Calculated properties

* PbHgSeTe [P3m1, No. 156]: HSEsol (remark: doubtful: the step to a band edge, which was taken from another method's bands, may not hold here) calculated electronic band gap 0.32 eV
* ScPtSb [F-43m, No. 216], cell parameters taken from ScNiSb: DFT-HSE06 calculated electronic band gap 1.11 eV
* TiMo3S4Se4 [Pmm2], +2% biaxial strain in the (010) plane: r2SCAN+rVV10 calculated electronic band gap 0.00 eV
* SnHgZnTe3 [P3m1]: DFT-HSE06 calculated electronic band gap 0.93 eV